First-principles data

Q: What does r²SCAN+rVV10 give for Tl2Ca3F8 (space group C2/m)?
A: The E_above_hull is 128 meV atom⁻¹, the E_coh is 4.84 eV/atom, the mass density is 4.49 g/cm³ and the formation energy with SOC is -3.393 eV/atom.

Q: What does r²SCAN shifted to the HSE06 gap give for BaNbF₇ (space group Pa3̄, #205)?
A: The optical absorption edge at 10 μm⁻¹ (direct transitions only) is 7.21 eV, the α_direct at λ = 589 nm is 0.00 per μm and the η_max of an ideal 0.5 μm thick solar cell (direct transitions only) is 0.0 %.